Calculated properties

1. cubic Mn₃Ni₂Si (Fd3̄m, #227), +0.5% (001) biaxial strain: r²SCAN+rVV10 DOS within ~0.4 eV of EF 0.366 states/eV per atom, spin polarization around the Fermi energy 8.03 %, maximum local spin moment 3.599 μ_B
2. cubic Si₃NbSe₈ (Pm3̄m, #221), at a pressure of 4.5 GPa: PBEsol DOS within ~0.4 eV of EF 0.549 states/eV per atom
3. Ge2Au2Te5 (P-3m1), P-3m1 order with 0% unlike pairs: rVV10 DOS within ~0.4 eV of EF 0.539 states/eV per atom
4. W2TiVSe8 (Cmm2): PBEsol DOS within ~0.4 eV of EF 0.628 states/eV per atom
5. CrTiCN (Pmmm): PBEsol DOS within ~0.4 eV of EF 0.181 states/eV per atom, maximum local spin moment 2.524 μ_B
6. trigonal TaW₂MoSe₈ (P3m1, #156), -3.6% (0001) biaxial strain: LDA DOS within ~0.4 eV of EF 0.257 states/eV per atom
7. HfZrTiN3 (P3m1): LDA DOS within ~0.4 eV of EF 0.336 states/eV per atom
8. trigonal Al₃B₅N₈ (P3m1, #156): r²SCAN+D3(BJ) DOS within ~0.4 eV of EF 0.155 states/eV per atom